| Compound | Symmetry | System | Method | Lowest of the three local vibrational mode energies of O (host atoms fixed) [meV] | Second-lowest of the three local vibrational mode energies of O (host atoms fixed) [meV] | Highest vibrational mode energy ħω of O (host atoms fixed) [meV] |
|---|---|---|---|---|---|---|
| TiSi | Pnma | O bound to the Ti vacancy, O with 1 Si and 2 Ti neighbors | r²SCAN | 44 | 46 | 54 |